DFT results

Q: What does r2SCAN+rVV10 give for scandium selenite [No. 176]?
A: The shear modulus is 15 GPa and the tensile modulus is 38 GPa.

Task: estimate the r2SCAN result for Ni2Pd3 [I4/mmm].
Answer: shear modulus 72 GPa and tensile modulus 193 GPa

Task: estimate the r2SCAN result for Cu₂Ni₂Mn₄N [No. 139].
Answer: shear modulus 70 GPa and tensile modulus 180 GPa

Task: estimate the PBEsol result for Pd₁₂GeSi₅ [No. 189].
Answer: shear modulus 56 GPa and tensile modulus 153 GPa

Q: What does r2SCAN give for BeCaO₂ [No. 122]?
A: The shear modulus is 57 GPa and the tensile modulus is 149 GPa.

Q: What does r2SCAN give for Sc4Pt4BiSb3 [P-43m]?
A: The shear modulus is 57 GPa and the tensile modulus is 148 GPa.

Task: estimate the r2SCAN result for GaMn₃V₂ [No. 164].
Answer: shear modulus 76 GPa and tensile modulus 177 GPa

Q: What does r2SCAN+U give for Mg15Mo4O21 [C2/m]?
A: The shear modulus is 115 GPa and the tensile modulus is 279 GPa.

Q: What does r2SCAN+U give for CoAgF₅ [No. 15]?
A: The shear modulus is 20 GPa and the tensile modulus is 51 GPa.

Task: estimate the r2SCAN+rVV10 result for Mn₂MgTe₃ [No. 36].
Answer: shear modulus 12 GPa and tensile modulus 32 GPa

Q: What does r2SCAN give for BiMo₂WNb₄ [No. 47]?
A: The shear modulus is 70 GPa and the tensile modulus is 188 GPa.

Q: What does r2SCAN give for YBa₅O₆ [No. 12]?
A: The shear modulus is 42 GPa and the tensile modulus is 107 GPa.

Task: estimate the r2SCAN result for Ti₂Rb₄NH₂OF₁₅ [No. 1].
Answer: shear modulus 10 GPa and tensile modulus 25 GPa

Task: estimate the r2SCAN result for CaZr(BO3)2 [R-3].
Answer: shear modulus 59 GPa and tensile modulus 152 GPa

Task: estimate the r2SCAN+U result for AlVO₄B [No. 14].
Answer: shear modulus 97 GPa and tensile modulus 248 GPa

Task: estimate the r2SCAN result for In₆Rb₂Cs [No. 139].
Answer: shear modulus 11 GPa and tensile modulus 26 GPa

Q: What does r2SCAN give for RhFe₂ [No. 164]?
A: The shear modulus is 75 GPa and the tensile modulus is 199 GPa.

Q: What does r2SCAN+rVV10 give for Ga₂ScNiS₅ [No. 156]?
A: The shear modulus is 27 GPa and the tensile modulus is 67 GPa.

Task: estimate the r2SCAN+U result for TcFeO₃ [No. 9].
Answer: shear modulus 75 GPa and tensile modulus 202 GPa

Q: What does r2SCAN+rVV10 give for PdCoSb₂ [No. 164]?
A: The shear modulus is 54 GPa and the tensile modulus is 141 GPa.

Task: estimate the r2SCAN result for CuCa₃O₄ [No. 47].
Answer: shear modulus 73 GPa and tensile modulus 182 GPa

Task: estimate the r2SCAN+U result for MnTeO₄ [No. 109].
Answer: shear modulus 64 GPa and tensile modulus 170 GPa

Q: What does r2SCAN give for TiC₁₀ [No. 65]?
A: The shear modulus is 138 GPa and the tensile modulus is 336 GPa.

Q: What does r2SCAN give for Co₂WB [No. 63]?
A: The shear modulus is 169 GPa and the tensile modulus is 434 GPa.